dissociative electron attachment to gas-phase SbO2Cl yielding SbO2⁻ + Cl by B2GP-PLYP-D3(BJ)//ωB97X-D3(BJ) (remark: not checked against measurements) => thermochemical threshold Eth(0 K) -1.04 eV
aqueous equilibrium [MoO(O2)2(OH)(H2O)]⁻ ⇌ [MoO2(O2)2]²⁻ + H2O + H⁺, ligand, in any protonation state: peroxide by PBE0-D3(BJ)/SMD//B3LYP-D4 with 12 explicit outer waters (remark: the same calculation in ωB97M-V/SMD missed its lab check; the method's mean absolute error on like measurements is 2.2 log units) => pK_a at 25 °C 4.1
a-InGaZnO4 (cooling rate 3 K/ps), Ga atom (bonded to 4 O; 3.80 Å from the defect) at an O vacancy holding one H (charge +1; as H on metal; the missing O was bonded to 3 In; nearest metals In at 2.1 Å, In at 2.1 Å, In at 2.2 Å, Zn at 2.9 Å and Ga at 3.4 Å) by r2SCAN (remark: such values missed their lab check; a learned potential made the glass) => ⁷¹Ga NMR quadrupolar coupling parameter C_Q -19.8 MHz, asymmetry parameter η of the electric field gradient tensor 0.48
H2* + F* → HF* + H* on Mo(111) by r2SCAN+rVV10//rev-vdW-DF2 (remark: the same calculation in rev-vdW-DF2 missed its lab check; only an estimate, as no saddle converged) => ΔE‡ from the separately adsorbed reactants 0.57 eV
Si2 Ti1 (Fddd), randomly placed B atoms on Si sites, mean over directions with stationary atoms, defect-to-lattice-site ratio 2.9:100, or 4% of the silicon positions by PBEsol + Kubo-Greenwood (remark: not checked against measurements; over 15% unsure, as the sampled cells differ; the extrapolation to zero broadening is over 20% unsure; may be somewhat high, as the method gives the perfect crystal a resistivity too) => residual resistivity ρ0 8.5 μΩ cm, ratio of residual resistivity ρ0 to defect content 3.0 μΩ cm per % of sites
pair of neutral Na and Bi atoms in vacuum, minimum-energy electronic state among those found by scalar-relativistic r2SCAN => highest occupied molecular orbital energy at a separation of 0.6 Å -4.93 eV, highest occupied molecular orbital energy at a separation of 0.7 Å -5.00 eV, highest occupied molecular orbital energy at a separation of 0.8 Å -5.22 eV, highest occupied molecular orbital energy at a separation of 0.9 Å -6.01 eV, highest occupied molecular orbital energy at a separation of 1 Å -5.42 eV, highest occupied molecular orbital energy at a separation of 1.1 Å -5.00 eV
gaseous AlMeEt, name: ethyl(methyl)aluminium by ωB97M-V//ωB97X-D3(BJ) => proportion of Al 3p character in the extra electron's orbital in the optimised anion structure 37 %, proportion of Al 3s character in the extra electron's orbital in the optimised anion structure 32 %, proportion of C 2p character in the extra electron's orbital in the optimised anion structure 11 %, proportion of H 1s character in the extra electron's orbital in the optimised anion structure 6 %, proportion of C 2s character in the extra electron's orbital in the optimised anion structure 4 %, fraction of the relaxed anion's excess-electron orbital outside the occupied free-atom shells 10 %
gaseous MoI2, name: molybdenum diiodide by ωB97X-D3(BJ) => Hirshfeld charge of the molybdenum atom 0.39 e, Hirshfeld charge q(I) per atom -0.19 e, Hirshfeld spin population on the Mo atom 3.75, Hirshfeld spin density on each iodine atom 0.12
amorphous indium zinc oxide with an atomic In:Zn ratio of 1:1, Zn atom (bonded to 4 O; 2.49 Å from the defect) at interstitial H (charge -1; as a hydroxyl; nearest metals Zn at 2.4 Å, Zn at 2.5 Å, In at 2.5 Å, In at 2.6 Å and In at 2.7 Å) by r2SCAN (remark: not checked against measurements; a learned potential made the glass; it may ionize in a larger cell; metals trap two of the electrons, and in HSE06 such forms are almost never as stable as charge +1; includes a lasting rearrangement of the glass; without the cell's charged background, about 0.2 eV higher per unit of positive charge; with the core hole its sign may differ) => Zn 1s XPS binding energy shift (initial-state approximation) referenced to the mean of all Zn sites in the defect-free film 0.41 eV, ΔEB(Zn 1s, initial state) with respect to the same site in the defect-free cell 0.66 eV
the reactant complex of the gas-phase reaction Si(CH3)3(N(CH3)2) + Si(OH)3(Si(OH)3) → Si(CH3)3(Si(OH)3) + Si(OH)3(N(CH3)2), singlet; second reactant: a molecular model of an oxygen vacancy, which is an Si-Si bond; surface modeled: silica by ωB97M-V//ωB97X-D3(BJ) (remark: not checked against measurements) => enthalpy relative to the separated reactants at 298 K -46.2 kJ mol⁻¹
(111)-oriented CoSi2 with a bare surface ending in the atomic planes Si, Co, Si, C atom (bonded to 3 F and C) of intact adsorbed CF3COOH, surface coverage 0.91 nm⁻² by RPBE ΔSCF on r2SCAN+rVV10 geometries (remark: not checked against measurements; at best metastable, as a reacted form is lower) => chemical shift of the carbon 1s binding energy relative to C with 3 F and one C as neighbours in CF3COOH vapour after adding the work function of the surface without adsorbate -2.00 eV
gaseous WO2⁺, doublet, cation of: tungsten dioxide by ωB97X-D3(BJ) => zero-point energy EZP 0.163 eV
gas-phase dissociative ionization e⁻ + SiH(NHtBu)2 → SiH(NHtBu) + NHtBu⁺ (rearranged) + 2 e⁻ by ωB97M-V//ωB97X-D3(BJ) (remark: not checked against measurements) => thermochemical threshold Eth(0 K) 7.27 eV
gaseous Ir(SiH3)(CO)2⁻, doublet, anion of: dicarbonyl(silyl)iridium by ωB97X-D3(BJ) => zero-point energy EZP 1.102 eV
gaseous NO, name: nitric oxide by binary-encounter-Bethe (BEB) theory on Hartree-Fock orbitals with an ωB97M-V threshold (remark: not checked against measurements) => electron-impact TICS at 70 eV 2.58 Å², electron-impact TICS at 100 eV 2.72 Å², electron-impact TICS at 200 eV 2.41 Å², electron-impact TICS at 500 eV 1.54 Å², electron-impact TICS at 1000 eV 0.967 Å²
α-quartz SiO2, F at the O position next to Hf at the Si position, charge -1, atom: O with 1 Si at 1.60 Å and 1 Hf at 1.95 Å, 1.9 Å from the defect by PBEsol ΔSCF on r2SCAN geometries (remark: such values missed their lab check) => ΔEB(O 1s) relative to the perfect crystal -2.03 eV
a-TiO2 slab with 4.1 surface OH per nm², reaction MoCl5 → MoCl4* + Cl* at a full inhibitor layer of butanethiol (bound by BuSH + OH* → C4H9S* + H2O; 2.7 per nm²), supercell area 1.46 nm², p_gas = 10 Pa by transition-state theory on optB88-vdW//r2SCAN+rVV10 (remark: not checked against measurements; from a constrained structure, not a true saddle; one patch of a glass that a learned potential made; the product can fall back, so it assumes a further step that takes 1 s; with estimated vibrations) => log10 of the site-normalised net rate (s⁻¹) at 250 °C, parallel reactions not considered -6.8, log10 of the site-normalised net rate (s⁻¹) at 400 °C, parallel reactions not considered -7.7, log10 of the site-normalised net rate (s⁻¹) at 550 °C, parallel reactions not considered -8.8
gas-phase reaction between SiBr4 and SiCl2 yielding the insertion product SiBr3SiBrCl2 by PBE0-D3(BJ)//ωB97X-D3(BJ) => enthalpy change from reactants to products at 298 K -169.8 kJ mol⁻¹
reaction BCl(AsH3)(g) + e⁻ → B(AsH3)⁺(g) + Cl⁻(g) + e⁻ by ωB97M-V//ωB97X-D3(BJ) (remark: not checked against measurements; the neutral has a lower form) => thermochemical threshold Eth(0 K) 8.22 eV
Sb-doped ZnO (P63mc, 2.78% of Zn sites substituted, 1.2×10²¹ cm⁻³), without spin-orbit coupling, r2SCAN cell size and shape kept as before doping, periodically spaced neutral dopants, local point group 3m by LAK on r2SCAN geometries (remark: not checked against measurements; another form is close in energy, and other methods may prefer it) => energy shift of the top of the valence band on doping, with the cores of the host atoms lined up 0.045 eV, unfolded spectral weight of the valence band maximum 80 %, percentage contribution of antimony to the valence band maximum (VBM) 0.0 %, EC(doped) − EC(undoped) with the host cores aligned 0.435 eV, CBM spectral weight 68 %, projection of the CBM state onto Sb 11 %
a-Ta2O5 slab with 4.7 surface OH per nm², tricarbonyl(1,3-cyclohexadiene)ruthenium adsorbed, slab cell with a surface area of 1.27 nm² by r2SCAN+rVV10 (remark: one patch of a glass that a learned potential made; the slab has a lower form) => shortest distance from the molecule's O to the surface's H 1.99 Å, net Bader charge on the adsorbed molecule 0.05 e
bare Cu(111), reaction [C4H4N]* + HfCl4 → Cl* + [C4H4N]HfCl3* at a full inhibitor layer of pyrrole (bound by pyrrole → C4H4N* + ½ H2; 4.0 per nm²), 1.48 nm² cell by optB88-vdW//r2SCAN+rVV10 (remark: not checked against measurements; an unconfirmed saddle) => saddle-point energy relative to the isolated reactants -0.85 eV, activation energy from the adsorbed state 0.27 eV
unsaturated bond on a Ga atom bonded to three N atoms, close to the interface of SiO2 on the polar faces of GaN, 0.7 Å into the GaN from interface 1, the Ga face, (0001), of GaN against SiO2, total charge 0, reaction: Ga-H + H′2 → Ga-H′ + HH′ by HISS (remark: one path at one site in one model; an end point may not be fully relaxed; more than one step, with one saddle converged; not checked against measurements) => energy at the top of the reaction barrier, taking the isolated uncharged passivated site plus H2 in vacuum as zero 1.25 eV
Cl occupying the oxygen site in amorphous 2:1:1 In-Ga-Zn oxide, charge -1, as a chloride ion, with two electrons trapped near it, with Cl bonded to Ga at 2.27 Å, Zn at 2.51 Å, In at 2.57 Å by r2SCAN (remark: a learned potential made the glass; in a larger cell the conduction band may take its electrons) => ω_max of the defect (harmonic, host fixed) 313 cm⁻¹, net charge on that Cl (Bader partitioning) -0.64 e
gaseous LaI2(OH)⁻, doublet, anion of: hydroxodiiodolanthanum by ωB97X-D3(BJ) => distance from central La to ligand I 3.020 Å, distance between La and O 2.179 Å, angle between two La–I bonds 119 degrees, smallest ∠(I–La–O) 113 degrees, maximum bond angle θ(I-La-O) 114 degrees
reaction Ru(EtCp)2(g) + 1/3 CH3CH(CH3)OH(g) → Ru(s) + 1/3 CH3C(CH3)O(g) + 14/3 CH3CCH(g) by CCSD(T) with measured sublimation enthalpies => reaction enthalpy ΔH at T = 298 K 8.21 eV
the reaction CH3CHC* → CH2CHC* + H* on Si-terminated TaSi2(10-12) by r2SCAN+rVV10//rev-vdW-DF2 (remark: the same calculation in rev-vdW-DF2 missed its lab check) => activation barrier relative to the adsorbed reactant 0.99 eV
Al3 Ti1 (I4/mmm), (0 0 1) surface plane, D022 structure, 17.1 Å slab, relaxed in the 1×1 cell, cut between atomic planes 2.14 Å apart, with Al outermost on one side and Ti and Al on the other, on the side cut with Al outermost, for the outermost Al atom by r2SCAN (remark: r2SCAN probably overstates the clean faces' magnetism) => outward displacement from the ideal bulk position -0.15 Å, in-plane displacement from the bulk position 0.00 Å, Bader effective charge Q -0.17 e, shortest Al-Al interatomic distance 2.702 Å
threefold-coordinated Si with a dangling bond and three Si neighbours near the interface of SiO2 with Si0.75Ge0.25(001) pseudomorphically strained to Si, 0.8 Å from interface 2 on the Si0.75Ge0.25 side by r2SCAN (remark: one site in one model; shallow levels aren't counted) => stable charge state q at EF = EV (Si0.75Ge0.25) 0.00 e, stable charge state for the Fermi level at the Si0.75Ge0.25 conduction band minimum -1 e
ScAl7N8 (Cm), Hf on Sc's site, an ordered alloy by HSE06 (remark: spin-orbit coupling matters here, and is left out; less sure for a partly filled d or f shell; the host's gap may be too narrow; this method missed its lab check) => (0/+) CTL above the VBM 4.91 eV, donor ionization energy (0/+) 0.47 eV
amorphous indium gallium oxide with an atomic In:Ga ratio of 1:2, O atom (bonded to 1 In and 2 Ga at 1.84 to 2.04 Å), pristine structure from quench run 1 by HSE06 on r2SCAN geometries (remark: such values missed their lab check; a learned potential made the glass) => ¹⁷O quadrupolar coupling constant C_Q 4.87 MHz
ferroelectric LiNbO3, Na at the Li position, chemical potentials referenced to the elemental phases by rev-vdW-DF2 with HSE06 band edges (remark: not checked against measurements) => defect formation energy at mid-gap 0.88 eV, equilibrium charge state for a mid-gap Fermi level 0.00 e